G0W0@ωB97X-D3(BJ)//ωB97X-D3(BJ) predicts that gaseous ScCl3(NMe3) (name: trichloro(trimethylamine)scandium) (remark: not checked against measurements) has a binding energy of occupied level 1 (counted from the highest, with levels of like energy grouped) of 11.0 eV, a binding energy of occupied level 2 (counted from the highest, with levels of like energy grouped) of 11.4 eV, a binding energy of occupied level 3 (counted from the highest, with levels of like energy grouped) of 11.6 eV, a binding energy of occupied level 4 (counted from the highest, with levels of like energy grouped) of 11.7 eV, a binding energy of occupied level 5 (counted from the highest, with levels of like energy grouped) of 12.0 eV and a binding energy of occupied level 6 (counted from the highest, with levels of like energy grouped) of 12.6 eV. RPBE//rev-vdW-DF2 gives an adlayer of chd on Al/Ru-terminated RuAl(110) (1.77 nm² cell, chd: 1,3-cyclohexadiene) (remark: not checked against measurements; lies above a mixture of thinner and denser layers in rev-vdW-DF2) a mean adsorption energy per adsorbate (negative if bound) (2.8 per nm²) of -0.01 eV. r²SCAN on HSE06 geometries gives a pair made of a fluorine interstitial defect and hafnium at the indium position (Fᵢ–Hf_In) in c-indium oxide (charge +1, spin 1/2, on the In site with 6 O at a mean 2.19 Å, about C1 symmetry, nucleus: O with 1 Hf at 2.12 Å, 2 In at 2.13 to 2.34 Å and 1 F at 2.23 Å, with the most spin) (remark: a lower, rearranged state exists) a quadrupole coupling eQVzz/h of ¹⁷O of -11.3 MHz and a net spin on the atom (in its Voronoi cell) of 0.761 electrons. LAK + defect scattering theory gives Cl at a vacancy of Al near Al on Li's site in Al₃Li [Pm3̄m, cubic] (remark: not checked against measurements) a residual resistivity in the dilute limit of 14.4 μΩ cm per at.%. PBEsol on rescaled r²SCAN geometries gives an extra O atom in amorphous W39Si23N38 (in one cell, at the highest saddle of the easiest endless path, with nearby atoms Si 1.70, Si 1.76, Si 1.83, W 2.42 Å away, without zero-point energy) (remark: not checked against measurements; a cell of the glass isn't fully settled; the settled glass's own saddles weren't calculated, which makes the barrier unsure; a lower path may have been missed; for H in metallic glasses such barriers are mostly above the measured ones; a learned potential made the glass) an activation energy of permeation (per atom, from triplet O2 gas) of -0.19 eV. GGA-PBEsol predicts that the band of the O-H stretch of hydrogen-bonded OH bonded to Si (one mode per cell) at the reacting site after the step O-H* + HfCp2Cl2 → O-Hf(C5H5)2Cl* + HCl on hydroxylated α-cristobalite SiO₂(101) (single silanols, 4.9 OH/nm²) (1.6 nm² supercell) (remark: not checked against measurements; the product may have lower forms; rough, from few k-points) has an infrared intensity (per cell, summed over both in-plane directions) of 910 km/mol. r²SCAN with HSE06 band edges + a polaron self-interaction correction gives strontium at the yttrium position (SrY) in YAG (YAG) [Ia3̄d, cubic] (remark: the host's gap may be too narrow; the carriers probably lie mostly on the host's atoms; this method missed its lab check) a transition level above valence band (0/-1) of 1.40 eV and a transition level below conduction band (0/-1) of 4.86 eV. r²SCAN+rVV10 on rev-vdW-DF2 geometries predicts that an ordered monolayer of the sulfonic acid C10H5F17O3S (R-SO3H → RSO3* + H*, R = 1H,1H,2H,2H-perfluorodecyl, H* on a surface anion) on clean monoclinic HfO₂(001) (coverage 2.53 molecules nm⁻², 2 per surface cell) (remark: this kind of calculation missed its lab check; such changes were mostly too negative; the surface may rebuild to a lower form; includes a rearrangement of the surface) has a change in work function on coating (the step in the vacuum level, with no band bending) of -0.50 eV. rev-vdW-DF2 gives the reaction SiH3CH3* → SiH2CH3* + H* on Si-terminated C54-TiSi2(111) precovered with 3.7 N(CH3)2 per nm² (1.36 nm² cell) (remark: not checked against measurements) a reaction energy (each species adsorbed separately) of -0.17 eV. DD-r²SCAN gives a pair made of a hydrogen interstitial defect and arsenic at the silicon position (Hᵢ–As_Si) in 4H-silicon carbide (Si_h site, net magnetic moment 0 μB at q = +2 and 1 μB at q = +1, not the lowest-energy form but a metastable one at q = +1) (remark: one charge is never the lowest (negative U); the pair isn't bound at some charges; one vibration describes it poorly; from an extrapolated curve; such barriers missed their lab check, and real ones can be far lower) a classical capture barrier from the configuration-coordinate curves (electron capture at charge +2) of 0.01 eV, a Marcus capture barrier (electron capture at charge +2) of 0.06 eV and a Marcus capture barrier (hole capture at charge +1) of 0.00 eV. harmonic transition-state theory on r²SCAN+rVV10//rev-vdW-DF2 gives the reaction N2H4* → 2 NH2* on Ru(0001) precovered with 1.3 cod per nm² (1.59 nm² cell, cod: 1,5-cyclooctadiene) (remark: the same calculation in rev-vdW-DF2 missed its lab check on clean surfaces' barriers; any barrier to entering the layer is left out) a log10 of the reaction probability per collision from the gas (300 °C, if the layer doesn't block it) of 0.0. HSE gives Ge on C's site next to a vacancy of C in C [Fd-3m] (charge -1, spin 1/2, about C2h symmetry) a net spin on all the C atoms of 1.01 electrons and a net spin on all the Ge atoms of -0.01 electrons. binary-encounter-Bethe (BEB) theory on G0W0 levels//ωB97X-D3(BJ) predicts that gaseous (SiH3)2O (name: disiloxane) (remark: this method missed its lab check) has a peak total electron-impact ionization cross section of 9.88 Å². HSE06 on r²SCAN geometries gives an O atom (bonded to 3 Ga at 1.87 to 1.93 Å) (the higher in coupling of 2 such) in amorphous Ga-Zn mixed oxide with a molar Ga-to-Zn ratio of 2:1 (quenched, defect-free, sample ID 6) (remark: such values missed their lab check; a learned potential made the glass) a quadrupole coupling C_Q of ¹⁷O of 6.17 MHz. rev-vdW-DF2 gives the reaction Nb(Cp)* → Nb(cyclo[CCHCHCHCH])* + H* on Si-terminated NbSi2(10-12) precovered with 15.6 Si per nm² (1.53 nm² surface supercell) (remark: the layer has a lower arrangement that the search missed; the saddle has no imaginary mode on a rigid slab; the surface itself rearranges; counts from the reactant's rearranged layer; the layer is metastable; the barrier may be too low, as DFT didn't follow the whole path; the saddle is mainly another motion than the bond's breaking) a C-H distance in the transition state (breaking bond) of 1.15 Å, a net Bader charge on the adsorbate in the transition state of 0.59 e and a zero-point correction to the forward barrier of -0.08 eV. DD-r²SCAN predicts that a pair made of a hydrogen interstitial defect and zinc at the aluminum position (Hᵢ–Zn_Al) in corundum (alumina) (spin state with total moment 0 μB for defect charge 0 and 1 μB for defect charge -1, metastable form of the defect at charge 0) (remark: one charge is never the lowest (negative U)) has a mass-weighted displacement ΔQ between the charge states (0/-1) of 2.62 amu^½ Å and a largest displacement of an atom between the charge states (0/-1) of 1.01 Å. TASK gives O vacancy with 2 added H atoms near the amorphous Al₂O₃/amorphous SiO₂ interface (distance from interface 1 into the amorphous SiO₂: 0.5 Å) (remark: one site in one model; the passivant doesn't stay bonded at the defect; includes a wider rearrangement of the stack; an unsure charge correction; the same calculation in HSE06 missed its lab check) a transition level above valence band of amorphous Al2O3 (+4/+2) of 0.76 eV. DD-RSH-CAM predicts that tantalum at the zinc position (TaZn) in ordered Mg₀.₁₂₅Zn₀.₈₇₅Se [F4̄3m, cubic] (chemically ordered alloy, 4b site, 4 Se neighbors, mean bond length 2.47 Å) has a distance from the Ta atom to its nearest neighbour, Se (charge +3) of 2.41 Å, a displacement of the Ta atom from the lattice site (charge +3) of 0.03 Å, a distance from the Ta atom to its nearest neighbour, Se (charge +2) of 2.47 Å, a displacement of the Ta atom from the lattice site (charge +2) of 0.02 Å, a distance from the Ta atom to its nearest neighbour, Se (charge +1) of 2.53 Å and a displacement of the Ta atom from the lattice site (charge +1) of 0.02 Å. LAK ΔSCF on r²SCAN geometries gives an O atom (neighbours Ga at 1.80 Å (which has 4 O), Ga at 1.88 Å (4 O), Zn at 1.95 Å (5 O)) in amorphous Ga-Zn mixed oxide with a molar Ga-to-Zn ratio of 1:1 (quenched, defect-free, sample ID 4) (remark: not checked against measurements; a learned potential made the glass) a core-level O 1s binding-energy shift (relative to its element's mean in the defect-free film) of 0.06 eV. rev-vdW-DF2 predicts that N₂H₄(ads) → NH₂NH(ads) + H(ads) on Mo(110) at a Cl precoverage of 5.3 nm⁻² (1.12 nm² surface supercell) (remark: the layer rearranges into a higher form than its reference, and a lower one may exist) has a N-H distance in the transition state (breaking bond) of 1.42 Å, a magnitude of the transition state's imaginary frequency (rigid slab) of 1321 cm-1, a net Bader charge on the adsorbate in the transition state of -0.33 e and a zero-point correction to the forward barrier of -0.22 eV. rev-vdW-DF2 predicts that an ordered monolayer of the phosphonic acid C18H39O3P (R-PO(OH)2 → RPO3H* + ½ H2, R = octadecyl) on bare (110)-oriented tantalum surface (remark: not checked against measurements; a small difference, which magnifies errors) has a reaction energy per added molecule (on going from 4.35 to 5.21 per nm², negative if favourable) of -4.4 eV. HSE predicts that a pair made of a zinc vacancy defect and tungsten at the indium position (VZn–WIn) in InGaZnO₄ (IGZO) [P2/m, monoclinic] (Ga and Zn ordered in rows, charge 0, spin 1/2, on the In site with 6 O at a mean 2.19 Å, about C1 symmetry, nucleus: In with 6 O at 2.14 to 2.24 Å, 3.34 Å from the atom with the most spin) (remark: sensitive to the k-mesh; the isotropic part lacks core polarization) has an isotropic ¹¹⁵In hyperfine coupling a of 272 MHz and an axial ¹¹⁵In hyperfine coupling b (A∥ = a + 2b) of 4.07 MHz. r²SCAN+rVV10//rev-vdW-DF2 predicts that SiH₂I₂* on Mo₃Si(110) (Si-terminated) with 14.8 F per nm² pre-adsorbed (1.35 nm² surface supercell) (remark: the same calculation in rev-vdW-DF2 missed its lab check on clean surfaces; the surface itself rearranges; the layer rearranges into a lower form than its reference; an adsorbed state may be short-lived; it may split as it lands; may include a further rebuilding of the surface) has an adsorption energy (negative if bound) of -0.43 eV. GGA-PBEsol predicts that an α-In₂Se₃-type AlGaTe₃ monolayer ordered Te-Al-Te-Ga-Te upward (polar AbBaC stacking held at the lattice of the polar form, whose tetrahedral metal is at the bottom) (remark: not checked against measurements; rough, as the gap is nearly or fully closed; the gap closes away from the polar form, so it's sensitive to the k-mesh; the polar form is unstable) has an energy relative to the polar form of 3.23 meV per 5-atom cell. r²SCAN+rVV10 predicts that the reaction Si-O + H2S → Si-SH + H-O of one molecule with one Si-O bond in OSG (SiCOH) with a Si-CH₂-Si to Si-O-Si ratio of 1:3 (Si₃₂C₁₆O₄₈H₃₂ cell) (at a single Si–O bond (length 1.62 Å) picked for a low-lying product, the Si attacked having 4 O bonded and the O leaving having 2 Si, angled 131° to the bond, TS) (remark: the glass is a bond-switching model) has an imaginary wavenumber with the rest of the glass held still of 243 cm-1, a distance from the attacked Si to the leaving O of 1.78 Å, a distance from the attacked Si to the molecule's S of 2.51 Å, a distance from the molecule's S to the transferred H of 2.12 Å and a distance from the leaving O to the transferred H of 1.03 Å. HSE predicts that Gd on Ge's site in orthorhombic GeSe (with the pure elements as reservoirs) (remark: the guest's 4f shell is frozen; not checked against measurements) has a formation energy with Fermi level in mid gap of -3.77 eV, a most stable charge with Fermi level in mid gap of 1 e and a formation energy with Fermi level at valence band top (charge +1) of -4.45 eV. r²SCAN gives O interstitial in amorphous Ga-Zn-O (Ga:Zn = 1:2) (at a site where it rests at charge 0 as a peroxide ion, with O bonded to Ga at 1.97 Å, Zn at 2.29 Å, and O bonded to Zn at 2.05 Å, Ga at 2.11 Å, Zn at 2.21 Å) (remark: a learned potential made the glass; not checked against measurements, and a related check on crystals missed; one site in one model) a transition level above valence band (0/-2) of 0.72 eV. HSE06-D3(BJ)//r²SCAN+rVV10 gives the ligand transfer F* + TiCl4 → Cl* + TiFCl3, which hands Cl to a top Zr atom (originally bonded to 6 F) on amorphous ZrF₄ model (surface unit cell of 1.39 nm²) (remark: r2SCAN+rVV10 missed its lab check on barriers; a higher saddle may lie on the way; one site of one small amorphous model) an activation barrier (from the adsorbed state) of 0.03 eV, a transition-state energy (relative to the separated reactants) of -0.54 eV, a reverse barrier (from the adsorbed products) of 0.03 eV and an overall barrier (largest rise from any state to a later one, desorption included) of 0.62 eV. r²SCAN with HSE06 band edges predicts that Rh on Zn's site in MgZnO2 [Pmc21] (an ordered alloy) has a zero phonon line (hole capture at charge 0) of 2.14 eV, a relaxation energy (hole capture at charge 0) of 1.12 eV and a classical barrier to nonradiative capture (hole capture at charge 0) of 0.23 eV. r²SCAN on a learned potential's geometries predicts that an excess carbon atom in a-Ti₄₇N₃₃O₂₀ (averaged over structural models) (remark: an unconverged hop may be higher; the chain of hops may not join up in DFT; a learned potential made the glass) has a mean hop length along the easiest endless path of 1.2 Å. r²SCAN gives Au on Si's site in zinc-blende SiGe [F-43m] (an ordered alloy, net spin 0 μB at charge -1 and 1 μB at charge -2) (remark: the spin is unsure; the same atoms are lower as another defect; one charge would lose its carrier to a band) a mass-weighted displacement ΔQ between the charge states (-1/-2) of 1.86 amu^½ Å and a largest displacement of an atom between the charge states (-1/-2) of 0.08 Å. PBEsol ΔSCF on r²SCAN+rVV10 geometries gives a surface O atom (bonded to Ta, and to Ti of the adsorbate; 1.0 Å below the adsorbate-free surface's top heavy atom) beside the adsorbed product of the step O-H* + O-Ti(NMe2)3* → (O)2Ti(NMe2)2* + HNMe2 (earlier: Ti(NMe2)4 binds at O-H and loses NMe2 as HNMe2) on amorphous Ta₂O₅ surface at a coverage of 4.7 OH per nm² (0.79 nm⁻² coverage) (remark: its lab check passed, but had no case like this; one small patch, and a learned potential made the glass; the surface is metastable, as it has a lower form; the product may have lower forms) a core-level O 1s binding energy (from the vacuum level of the adsorbate-free surface, calibrated to one measured line) of 534.57 eV and a core-level O 1s binding-energy shift (relative to the substrate's own line) of -0.77 eV.